{"compound": "β-FeSi₂", "system": "Br(Fe) center (site 1 of 2), dopant: Br, 6.25%", "method": "GGA-PBEsol", "remark": "doubtful: the moment doesn't fit the electron count, so bands are partly filled on this k-mesh", "net magnetic moment of the simulation cell (spin only) [μB]": 0.851, "maximum local spin moment [μB]": 0.270}
{"compound": "beta-WP₂", "system": "Pb(W) center, 1 out of 12", "method": "GGA-PBEsol", "substitutional energy [eV]": 5.4}
{"compound": "YNbSn", "space_group": "P4/nmm", "system": "neutral Nb-on-Y antisite, 24-atom cell, from the pure elements", "method": "SCAN+rVV10", "remark": "doubtful: it includes the strain energy of another functional's geometry", "formation enthalpy [eV]": 1.9}
{"compound": "Sn₃GeCSi₇", "space_group": "Cm, no. 8", "method": "r²SCAN", "remark": "doubtful: it includes the strain energy of another functional's geometry", "ΔE_mix vs. Cm Sn₃Ge₂Si₇ and Cm Sn₃C₂Si₇ [meV/atom]": 57.32}
{"compound": "PdNi₅Se₈", "space_group": "I4̄m2, no. 119", "system": "neutral Va(Ni) center (6-fold site), cell size N_atoms = 28", "method": "r²SCAN", "mean density of states in a window of roughly ±0.4 eV centred on E_F [states/eV per atom]": 0.596}
{"compound": "GeO₂", "system": "(001) thin film, about 10 Å thick, with selenium in place of the outermost oxygen", "method": "HSE", "computed direct gap E_g,dir [eV]": 2.995}
{"compound": "Ru₂IrCo₄", "space_group": "R3m, no. 160", "method": "MACE-MPA-0 (machine-learned potential)", "bulk modulus B_0 [GPa]": 245}
{"compound": "LuScO₂", "space_group": "R3̄m, no. 166", "system": "(112̄0)-oriented surface, film thickness 6.9 Å", "method": "r²SCAN", "surface energy per unit area [J/m2]": 1.2}
{"compound": "ordered Mg₀.₅Zn₀.₅Ni₂", "space_group": "F4̄3m, no. 216", "system": "In(Zn) center, 1 out of 4", "method": "HSE12s", "mean density of states in a window of roughly ±0.4 eV centred on E_F [states/eV per atom]": 0.580}
{"compound": "ilmenite-type MgSiO₃", "system": "Te(Si) center, 1 out of 8", "method": "HSE", "computed width of the largest electronic gap close to E_F [eV]": 4.662, "computed highest occupied to lowest unoccupied eigenvalue gap [eV]": 4.662, "measured": "undoped MgSiO3 (enstatite, Pbca): band gap = 8.8 eV (300 K, normal-incidence specular reflectance)"}
{"compound": "ScZr₄In", "space_group": "Cmmm, no. 65", "system": "(010)-oriented surface, film thickness 21.2 Å", "method": "r²SCAN+SOC", "mean density of states in a window of roughly ±0.2 eV centred on E_F [states/eV per atom]": 1.329}
{"compound": "SrMg₆Sn₂", "space_group": "P4/mmm, no. 123", "system": "Sb(Sn) center, 1 out of 8", "method": "HSE", "remark": "doubtful", "mean density of states in a window of roughly ±0.4 eV centred on E_F [states/eV per atom]": 0.316}
{"compound": "BiO₂", "space_group": "Pnna, no. 52", "system": "As(Bi) center (site 1 of 2), 1 out of 16", "method": "SCAN+rVV10", "computed width of the largest electronic gap close to E_F [eV]": 1.264, "computed highest occupied to lowest unoccupied eigenvalue gap [eV]": 1.264, "measured": "undoped BiO2 (monoclinic, C2/c): optical gap = 2.0 eV (powder, UV-Vis diffuse reflectance)"}
{"compound": "Mg₃Ge₂", "space_group": "P4₃2₁2, no. 96", "system": "(100)-oriented surface, film thickness 5.3 Å", "method": "GGA-PBEsol", "average distance from each atom to its closest neighbor [angstrom]": 2.679, "slab thickness d between the centres of the outermost atoms [angstrom]": 4.333, "minimum nearest-neighbour distance [angstrom]": 2.537}
{"compound": "La3Bi2Te", "space_group": "Immm", "system": "(010) surface, 9.8 Å film", "method": "GGA-PBEsol", "work function φ [eV]": 3.3}
{"compound": "Ba₂HgO₂Br₂", "space_group": "C2/m, no. 12", "system": "(010)-oriented surface, film thickness 6.4 Å", "method": "MACE-MPA-0+D3(BJ) (machine-learned potential)", "surface energy per unit area [J/m2]": 0.6}
{"compound": "KSnFI₂", "space_group": "P2₁/m, no. 11", "system": "free-standing 2D crystal, 1 ML", "method": "r²SCAN+D3(BJ)", "ionization potential (IP) [eV]": 5.7}
{"compound": "A15 Nb₃Ge", "system": "Al(Nb) center, 1 out of 24", "method": "GGA-PBEsol", "remark": "doubtful: the average over energy may be far from the value at the Fermi level itself, and can even change the other way", "mean density of states in a window of roughly ±0.4 eV centred on E_F [states/eV per atom]": 0.906}
{"compound": "PdAu2Al6", "space_group": "Immm", "system": "(100) surface, 6.3 Å film", "method": "r²SCAN", "surface energy per unit area [J/m2]": 1.3}
{"compound": "TiWCo₃Al₃", "space_group": "P4̄m2, no. 115", "method": "r²SCAN", "mean density of states in a window of roughly ±0.4 eV centred on E_F [states/eV per atom]": 0.564, "spin polarisation in the vicinity of the Fermi level [%]": -26.68, "maximum local spin moment [μB]": 1.827}
{"compound": "Mn₂Ga₅", "space_group": "P4/mbm, no. 127", "system": "(100)-oriented surface, film thickness 4.3 Å", "method": "r²SCAN+rVV10", "net magnetization [Bohr magnetons per atom]": 1.1}
{"compound": "Pd₃Te₂", "space_group": "Ibam, no. 72", "system": "(010)-oriented surface, film thickness 10.9 Å", "method": "HSE", "remark": "doubtful: it includes the strain energy of another functional's geometry", "surface energy per unit area [J/m2]": 0.4}
{"compound": "AgAu3Sn2Ti2Te8", "space_group": "C2", "method": "r²SCAN", "volumetric mass density [g/cm3]": 6.469, "average distance from each atom to its closest neighbor [angstrom]": 2.697, "lattice constant a [angstrom]": 9.653, "b-axis lattice constant [angstrom]": 12.24, "lattice constant c [angstrom]": 8.919, "interaxial angle β in the conventional cell [degrees]": 90.19}
{"compound": "La₄AsTe₃", "space_group": "R3̄m, no. 166", "method": "GGA-PBEsol", "mean density of states in a window of roughly ±0.4 eV centred on E_F [states/eV per atom]": 0.563}